Calculated properties

compound; case; theory; remark; result
amorphous 2:1:1 indium-gallium-zinc oxide; "Zn atom (bonded to 4 O; 2.61 Å from the defect) at interstitial H (charge -1; as a hydroxyl; nearest metals In at 2.6 Å, Zn at 2.6 Å, In at 2.6 Å, In at 2.6 Å and Zn at 2.7 Å)"; LAK on r2SCAN geometries; "such values missed their lab check; a learned potential made the glass; it may ionize in a larger cell; metals trap two of the electrons, and in HSE06 such forms are almost never as stable as charge +1"; QCC C_Q for Zn-67 34.0 MHz
bare TiN(100); "reaction Ru(C6H6)(chd) → Ru(chd)* + C6H6* (Ru(C6H6)(chd) = (benzene)(1,3-cyclohexadiene)ruthenium) at a full inhibitor layer of acetylacetone (enol) (bound by Hacac → C5H7O2* + ½ H2; 3.4 per nm²), 1.78 nm² cell, gas at 10 Pa"; transition-state theory on rev-vdW-DF2//r2SCAN+rVV10; "not checked against measurements; a structure isn't fully relaxed; a surface atom is drawn up, over an unknown barrier; from a constrained structure, not a true saddle; its electronic state is in doubt; the final products' energy is unknown; with estimated vibrations"; "log₁₀ of the net reaction rate per surface site (s⁻¹) at 150 °C, side reactions ignored -70.3; log₁₀ of the net reaction rate per surface site (s⁻¹) at 250 °C, side reactions ignored -57.1; log₁₀ of the net reaction rate per surface site (s⁻¹) at 350 °C, side reactions ignored -48.1"